Calculated properties

PBEsol on r2SCAN+rVV10 geometries predicts that perovskite SrTiO3 with 4 Ba for Sr in 8 formula units (one quasi-random cell, (001) film at +1% biaxial strain, space group Ama2, pseudocubic axes a ≤ b) (remark: this method missed its lab check; for one orientation of the dopants) has an optical dielectric constant ε$_{opt}$ (E ∥ a) of 5.83, a b-axis optical permittivity of 5.83 and a high-frequency dielectric constant along c of 6.27.
LDA gives Ba-alloyed SrTiO$_3$ perovskite with 1 Ba on the Sr sublattice per 4 formula units ((001) film clamped to the lattice of LaNiO3, space group Cmm2, pseudocubic axes a ≤ b) (remark: the same calculation in PBEsol on the r2SCAN+rVV10 structure missed its lab check; for one orientation of the dopants) an optical dielectric constant ε$_{opt}$ (E ∥ a) of 6.30, a b-axis optical permittivity of 6.23 and a high-frequency dielectric constant along c of 5.55.
PBEsol gives Al/Ta co-substituted rutile TiO$_2$ (1 Al and 1 Ta per 8 f.u., each replacing one Ti) (lowest arrangement found, (110) film at 0% biaxial strain, space group Cm, the ideal rutile cell's axes a ≤ b) (remark: the same calculation in PBEsol on the r2SCAN+rVV10 structure missed its lab check; for one orientation of the dopants) an optical dielectric constant ε$_{opt}$ (E ∥ a) of 6.40, a b-axis optical permittivity of 6.40 and a high-frequency dielectric constant along c of 7.46.
PBEsol gives Ba-alloyed SrTiO$_3$ perovskite with 3 Ba on the Sr sublattice per 4 formula units (lowest arrangement found, (111) film at +2% biaxial strain, space group Pm, pseudocubic axes a ≤ b ≤ c) (remark: the same calculation in PBEsol on the r2SCAN+rVV10 structure missed its lab check; for one orientation of the dopants) an optical dielectric constant ε$_{opt}$ (E ∥ a) of 5.74, a b-axis optical permittivity of 5.72 and a high-frequency dielectric constant along c of 5.72.
PBEsol predicts that TiO$_2$ in its rutile form ((100) film strained 25% of the way to the lattice of RuO2, space group Pnn2, the ideal rutile cell's axes) (remark: the same calculation in PBEsol on the r2SCAN+rVV10 structure missed its lab check) has an optical dielectric constant ε$_{opt}$ (E ∥ a) of 7.42, a b-axis optical permittivity of 7.38 and a high-frequency dielectric constant along c of 8.64.
PBEsol gives NaCl-type MgO with 1 Be substituted for Mg per 16 formula units ((111) film at +2% biaxial strain, space group Cm, pseudocubic axes a ≤ b ≤ c) (remark: the same calculation in PBEsol on the r2SCAN+rVV10 structure missed its lab check) an optical dielectric constant ε$_{opt}$ (E ∥ a) of 3.23, a b-axis optical permittivity of 3.24 and a high-frequency dielectric constant along c of 3.24.
PBEsol gives TiO$_2$ in its rutile form ((110) film at +0.5% biaxial strain, space group Ima2, the ideal rutile cell's axes a ≤ b) (remark: the same calculation in PBEsol on the r2SCAN+rVV10 structure missed its lab check) an optical dielectric constant ε$_{opt}$ (E ∥ a) of 7.22, a b-axis optical permittivity of 7.22 and a high-frequency dielectric constant along c of 8.75.
PBEsol predicts that a rutile cell of 8 TiO$_2$ formula units with 2 Ti replaced with In and 2 H inserted interstitially (lowest arrangement found, stress-free, space group Ima2, the ideal rutile cell's axes a ≤ b) (remark: the same calculation in PBEsol on the r2SCAN+rVV10 structure missed its lab check) has an optical dielectric constant ε$_{opt}$ (E ∥ a) of 5.88, a b-axis optical permittivity of 5.88 and a high-frequency dielectric constant along c of 6.42.
PBEsol gives rutile TiO$_2$ codoped with 1 Y_Ti and 1 Cl_O per 8 f.u. (lowest arrangement found, stress-free, space group Cm, the ideal rutile cell's axes a ≤ b) (remark: the same calculation in PBEsol on the r2SCAN+rVV10 structure missed its lab check) an optical dielectric constant ε$_{opt}$ (E ∥ a) of 5.96, a b-axis optical permittivity of 5.91 and a high-frequency dielectric constant along c of 6.73.
PBEsol gives Ti- and O-deficient SrTiO$_3$ perovskite (1 V_Ti and 2 V_O in 4 formula units) (lowest arrangement found, stress-free, space group P1, pseudocubic axes a ≤ b ≤ c) (remark: the same calculation in PBEsol on the r2SCAN+rVV10 structure missed its lab check) an optical dielectric constant ε$_{opt}$ (E ∥ a) of 4.44, a b-axis optical permittivity of 4.57 and a high-frequency dielectric constant along c of 4.56.
PBEsol on r2SCAN+rVV10 geometries predicts that a superlattice of alternating (100) layers of anatase TiO$_2$ and GeO$_2$ (1 and 1 cation planes in turn, stress-free, space group P21/m, the ideal anatase cell's axes) (remark: this method missed its lab check) has an optical dielectric constant ε$_{opt}$ (E ∥ a) of 5.34, a b-axis optical permittivity of 5.40 and a high-frequency dielectric constant along c of 5.14.
PBEsol on r2SCAN+rVV10 geometries predicts that Ca-alloyed SrTiO$_3$ perovskite with 1 Ca on the Sr sublattice per 8 formula units (stress-free, space group P1, pseudocubic axes a ≤ b ≤ c) (remark: this method missed its lab check) has an optical dielectric constant ε$_{opt}$ (E ∥ a) of 6.20, a b-axis optical permittivity of 6.20 and a high-frequency dielectric constant along c of 6.33.
PBEsol on r2SCAN+rVV10 geometries predicts that Hf-alloyed BaTiO$_3$ perovskite with 1 Hf on the Ti sublattice per 8 formula units (stress-free, space group R3m, pseudocubic axes a ≤ b ≤ c) (remark: this method missed its lab check) has an optical dielectric constant ε$_{opt}$ (E ∥ a) of 5.70, a b-axis optical permittivity of 5.70 and a high-frequency dielectric constant along c of 5.70.
PBEsol on r2SCAN+rVV10 geometries gives rutile TiO$_2$ codoped with 1 P_Ti and 1 N_O per 8 f.u. (lowest arrangement found, stress-free, space group P1, the ideal rutile cell's axes a ≤ b) (remark: this method missed its lab check) an optical dielectric constant ε$_{opt}$ (E ∥ a) of 6.25, a b-axis optical permittivity of 6.72 and a high-frequency dielectric constant along c of 7.93.
LDA gives anatase-type TiO$_2$ with Ti-site co-doping by 1 Sc and 1 Ta per 8 formula units (lowest arrangement found, stress-free, space group P-42m, the ideal anatase cell's axes a ≤ b) (remark: the same calculation in PBEsol on the r2SCAN+rVV10 structure missed its lab check) an optical dielectric constant ε$_{opt}$ (E ∥ a) of 6.35, a b-axis optical permittivity of 6.35 and a high-frequency dielectric constant along c of 5.72.
PBEsol predicts that Sr$_4$Ti$_3$O$_{10}$ in the Ruddlesden-Popper structure (stress-free, space group Cmce, the ideal Ruddlesden-Popper cell's axes a ≤ b) (remark: the same calculation in PBEsol on the r2SCAN+rVV10 structure missed its lab check) has an optical dielectric constant ε$_{opt}$ (E ∥ a) of 5.74, a b-axis optical permittivity of 5.74 and a high-frequency dielectric constant along c of 5.51.